Simulation summary

With r2SCAN+rVV10, we obtain for substitutional B on the O site (site 1 of 3) in γ-trititanium pentaoxide (1/20 substitution) (remark: doubtful: it includes the strain energy of another functional's geometry) an energy of substitution of 6.64 eV.

With SevenNet-0 (machine-learned potential), we obtain for substitutional Bi on the Sn site in Pb₃SnS₄ (space group Pm) (1/4 substitution) (remark: doubtful: it includes the strain energy of another functional's geometry) an energy of substitution of 0.31 eV.

Calculations on substitutional Br on the F site (site 3 of 3) in Mg₂AgF₅ (space group Cmcm) (1/30 substitution) with r²SCAN yield an energy of substitution of 3.37 eV.

Calculations on substitutional Ge on the O site (site 2 of 3) in θ-aluminium oxide (space group C2/m) (1/36 substitution) with SevenNet-0 (machine-learned potential) yield an energy of substitution of 11.05 eV.

Calculations on substitutional Sb on the Si site in Ba₂Ga₃Si (space group P-6m2) (1/4 substitution) with PET-OMat-S (machine-learned potential) yield an energy of substitution of -0.66 eV.

With HSE06, we obtain for substitutional Y on the Ta site (7-fold site) in Ta₃B₄ (space group Immm) (1/15 substitution) an energy of substitution of 1.84 eV.

With PBEsol, we obtain for substitutional Si on the Al site in TiTa₂AlC₂ (space group P6₃/mmc) (1/8 substitution) an energy of substitution of 0.01 eV.

With r²SCAN, we obtain for substitutional Y on the Ir site (site 2 of 2) in FeIr₃ (space group P4/mmm) (1/24 substitution) (remark: doubtful: it includes the strain energy of another functional's geometry) an energy of substitution of 0.06 eV.

With rVV10, we obtain for substitutional Zn on the Al site in AlBNP (space group R3m) (1/13 substitution) an energy of substitution of 1.96 eV.

Calculations on substitutional Sb on the P site (site 3 of 3) in La₂Ni₄GeP₃ (space group Cmm2) (1/9 substitution) with MACE-MPA-0 (machine-learned potential) yield an energy of substitution of 1.03 eV.

With r²SCAN, we obtain for substitutional Pb on the Ca site in cotunnite-type calcium difluoride (1/8 substitution) an energy of substitution of 5.18 eV.

Calculations on substitutional Bi on the Sb site (6-fold site) in YPd₆Sb₄ (space group P-6m2) (1/12 substitution) with PET-MAD-S 1.6 (machine-learned potential) yield an energy of substitution of 0.67 eV.